DFT results

compound  space group  case  functional  remark  result  experiment
gas-phase oxidative addition Ir(C2H4)(acac) + H2O → IrH(C2H4)(acac)(OH)  -  acac: acetylacetonate  PW6B95-D3(BJ)//ωB97X-D3(BJ)  the same calculation in ωB97M-V missed its lab check on activation energies  activation enthalpy at 298 K (from separated reactants, singlet path) -42.2 kJ/mol  -
AsGaIn≡As• defect near the interface of Al2O3 on As-ended In0.5Ga0.5As(001)  -  1.3 Å into the In0.5Ga0.5As from interface 1, the upper As-terminated (001) face of In0.5Ga0.5As against Al2O3, total charge 0, reaction: As• + H2O → As-OH + H  RPBE  one path at one site in one model; the released atom ends up bonded, not free; an end point may not be fully relaxed; the path dips below its start; not checked against measurements  reaction energy (final less initial state) 1.15 eV  -
amorphous In-Ga oxide (In:Ga = 3:1)  -  O atom (neighbours Ga at 1.85 Å (which has 5 O), Ga at 1.92 Å (5 O), In at 2.19 Å (6 O)), defect-free, quenched sample 4, 1 eV broadening, energy scale calibrated to ZnO's measured peak  r²SCAN with a full core hole  not checked against measurements; a learned potential made the glass  peak cross-section of the O K-edge absorption (1st of 3 peaks) 1.17 Mb; peak cross-section of the O K-edge absorption (2nd of 3 peaks) 0.79 Mb; peak cross-section of the O K-edge absorption (3rd of 3 peaks) 0.48 Mb  -
gas-phase reaction Ti(OEt)4 → TiH(OEt)3 + MeCHO  -  -  transition-state theory on CCSD(T)//PBE0-D3(BJ)  not checked against measurements; the saddle lies below the separated products  log10 of the high-pressure rate constant in s⁻¹ (200 °C) -10.2; log10 of the high-pressure rate constant in s⁻¹ (300 °C) -6.0; log10 of the high-pressure rate constant in s⁻¹ (400 °C) -3.1  -
the gas-phase dissociation ZrF3(OH) → ZrF3 + OH  -  -  B2GP-PLYP-D3(BJ)//ωB97X-D3(BJ)  not checked against measurements  bond dissociation energy at 0 K 5.56 eV  -
OH-terminated amorphous SiO2 (4.1 OH nm⁻²)  -  reaction [C6H4N3]* + Ru(EtCp)2 → EtCp* + [C6H4N3]Ru(EtCp) (Ru(EtCp)2 = bis(ethylcyclopentadienyl)ruthenium) at a full inhibitor layer of benzotriazole (bound by benzotriazole + OH* → C6H4N3* + H2O; 2.1 per nm²), less one molecule per cell,, 1.45 nm² supercell  ωB97M-V//r²SCAN+rVV10  not checked against measurements; one patch of a glass that a learned potential made; the reference layer relaxed to a lower form; the separated products may be too high; the slab has a lower form  reaction energy (from the separated reactants to the separated products) 2.80 eV  -
gas-phase reaction WF6 + Si(NH2)3 → WF5 + SiF(NH2)3  -  second reactant: a molecular model of a K centre, which is a threefold Si with an unpaired electron; surface modeled: silicon nitride  ωB97M-V//ωB97X-D3(BJ)  not checked against measurements; the pair has a much lower bound form, so the molecule may stay on the site instead; strong spin-orbit coupling is left out  reaction enthalpy at 298 K -202.8 kJ/mol; Gibbs energy of reaction at 100 °C and 1 bar -214.7 kJ/mol; Gibbs energy of reaction at 200 °C and 1 bar -217.5 kJ/mol; Gibbs energy of reaction at 300 °C and 1 bar -220.3 kJ/mol; Gibbs energy of reaction at 400 °C and 1 bar -222.9 kJ/mol  -
amorphous oxide with a metal composition of In:Ga:Zn = 2:1:2  -  O atom (bonded to 1 In, 2 Ga and 1 Zn at 1.84 to 2.32 Å), quenched, defect-free, sample ID 2  LAK on r²SCAN geometries  such values missed their lab check; a learned potential made the glass  quadrupole coupling C_Q of ¹⁷O 2.30 MHz  -
gas-phase dissociative electron attachment e⁻ + TaMe → Ta + CH3⁻  -  -  PBE0-D3(BJ)//ωB97X-D3(BJ)  not checked against measurements; an atom's spin-orbit lowering may be too small  thermochemical threshold energy at 0 K 2.61 eV  -
monoclinic HfO2  P21/c  Nb on Hf's site, charge -1, spin 1, about C1 symmetry, nucleus: Hf with 7 O at 2.04 to 2.27 Å, 3.41 Å from the atom with the most spin, mean of 2 alike  DD-PBE0 on HSE06 geometries  hardly checked against measurements for such a metal; the isotropic part lacks core polarization  isotropic ¹⁷⁷Hf hyperfine coupling a 5.79 MHz; axial ¹⁷⁷Hf hyperfine coupling b (A∥ = a + 2b) -0.14 MHz  -
VBr3⁻ + Br dissociation channel of electron attachment to an isolated VBr4 molecule  -  -  B2GP-PLYP-D3(BJ)//ωB97X-D3(BJ)  not checked against measurements  thermochemical threshold energy at 0 K -0.14 eV  -
gas-phase reaction ZnCl2(PH3) → ZnCl2 + PH3  -  -  a collision-limit estimate on CCSD(T)//PBE0-D3(BJ)  not checked against measurements  log10 of an upper bound on the high-pressure rate constant in s⁻¹ (200 °C) 11.1; log10 of an upper bound on the high-pressure rate constant in s⁻¹ (300 °C) 11.9; log10 of an upper bound on the high-pressure rate constant in s⁻¹ (400 °C) 12.4  -
the reaction CHCH2CH2C* → CCH2CH2C* + H* on Ir(111)  -  -  RPBE//rev-vdW-DF2  not checked against measurements  reaction energy (each species adsorbed separately) -0.59 eV  -
diamond (carbon)  -  P_C  DD-RSH-CAM  this method missed its lab check  transition level above valence band (+1/0) 4.78 eV; transition level below conduction band (+1/0) 0.77 eV  C (diamond, Fd-3m): defect level below the conduction band = 0.6 eV (for P, donor, approximate), defect level below the conduction band = 600 meV (for P, shallow donor)
Ru(0001), with a quarter layer of O in hcp hollows (2×2)  -  surface Ru atom (bonded to H and 9 Ru; 1.2 Å below the adsorbate-free surface's top heavy atom; one of 2 alike) beside intact adsorbed SiMe2(NMe2)2, coverage 0.99 per nm²  RPBE ΔSCF on r²SCAN+rVV10 geometries  its lab check passed, but had no case like this  core-level Ru 3d5/2 binding energy (from the Fermi level, calibrated to one measured line) 279.58 eV; core-level Ru 3d5/2 binding-energy shift (relative to the substrate's own line) -0.42 eV  -
monoclinic (P21/c) ZrO2 with Lu on 12.5% of the cation sites and Ta on 12.5% of the cation sites  -  stress-free, one quasi-random Zr24Lu4Ta4O64 cell  hybrid DFT (HSE06)  -  mean static permittivity (at fixed strain) 19.6; lowest principal static permittivity (at fixed strain) 16.2; middle principal static permittivity (at fixed strain) 20.3; highest principal static permittivity (at fixed strain) 22.3  -